DFT results

Compound & Case & Method & Remark & Result \\
\hline
isolated W adatom on W(110) biaxially stretched by 3% & - & GGA-PBEsol & not checked against measurements & hopping diffusion barrier in the easiest direction 1.015 eV \\
a-SiO2 with a surface OH coverage of 4.1 per nm² & inhibitor layer of ethanol (bound by EtOH + OH* → C2H5O* + H2O), lateral cell area: 1.45 nm² & optB88-vdW//r2SCAN+rVV10 & r2SCAN+rVV10 missed its lab check on layers' densities and losses; one patch of a glass that a learned potential made; the slab has a lower form; this layer may not form & saturation coverage (until sites run out or further molecules gain over 0.5 eV less than the first) 3.4 molecules per nm² \\